formula	system	method	remark	result
reaction Cu(C2H5)* + H* → Cu* + C2H6* on Al/Cu-terminated η2-CuAl(001) (axes b < c < a)	-	optB88-vdW//rev-vdW-DF2	this method puts whole depositions too far uphill	ΔEr (each adsorbed species calculated separately) 0.12 eV
Al(N(CH₃)₂)2F* ⟶ Al(N(CH₃)₂)2* + F* over Al-terminated D023-ZrAl₃(110)	-	rev-vdW-DF2	this method puts whole depositions too far uphill	ΔEr (each adsorbed species calculated separately) 0.32 eV
surface step Cu(CH₃N(CH₃)CH₂C(CH₃)O)_ads → Cu_ads + CH₃N(CH₃)CH₂C(CH₃)O_ads on Al/Cu-terminated θ-CuAl₂(101)	-	optB88-vdW//rev-vdW-DF2	this method puts whole depositions too far uphill	ΔEr (each adsorbed species calculated separately) -0.21 eV
NHNH* dissociation to NHN* + H* at the (100) surface of rhodium	-	RPBE//rev-vdW-DF2	not checked against measurements	ΔEr (each adsorbed species calculated separately) 0.11 eV
CHCHCC(a) → CCHCC(a) + H(a) on RuAl(110)-Al/Ru	-	RPBE//rev-vdW-DF2	not checked against measurements	ΔEr (each adsorbed species calculated separately) 0.14 eV
reaction Ru(Me-amd)2(CO)2* + O* → Ru(Me-amd)2(CO)* + CO2* on Ru(0001)	Me-amd: N,N'-dimethylacetamidinate	optB88-vdW//rev-vdW-DF2	this method puts whole depositions too far uphill	ΔEr (each adsorbed species calculated separately) 1.18 eV
the reaction CH2CHCH* → CHCHCH* + H* on Ir(100)	-	rev-vdW-DF2	not checked against measurements	ΔEr (each adsorbed species calculated separately) -0.57 eV
reaction Hf(NH3)CpCl* → HfCpCl* + NH3* on Hf/N-terminated HfN(100)	-	optB88-vdW//rev-vdW-DF2	this method puts whole depositions too far uphill	ΔEr (each adsorbed species calculated separately) -0.66 eV
otherwise clean Si(001)-2×1	reaction Ge2H5* → GeH2* + GeH3* (decomposition of an adsorbed fragment; the group's GeH3 moves to a surface Si atom that is two bonds from its site, and its Ge atom bonds to a surface Si atom that is three or more bonds from its site) at the two atoms of one dimer (Si-Ge2H5 and Si-H), 2.36 nm² cell	HSE06-D3(BJ)//r2SCAN+rVV10	not checked against measurements; other bonds change too; the reference surface relaxed to a lower form; the surface rearranged as it relaxed	reaction energy (negative = exothermic) -0.16 eV
Ge(111) with one Br on each top Ge atom	etch step F2(g) → 2 F (together on the site's own Ge), with the surface's Ge-Ge (the named bond) and Ge-Ge (the named bond) parted, which frees GeBr2F2 (the first reaction of F2 near the Ge-Ge back bond of (*Ge)2GeBr2; once the site has reacted with 1 Br2), 1.25 nm² cell	r2SCAN+rVV10	not checked against measurements; an adsorbed atom starts beneath the surface; includes the strain of a crowded layer	reaction energy from the separated reactants to the product -8.36 eV
SiClF(a) → SiCl(a) + F(a) on CoSi₂(110)-Co/Si	-	rev-vdW-DF2	not checked against measurements	ΔEr (each adsorbed species calculated separately) -0.24 eV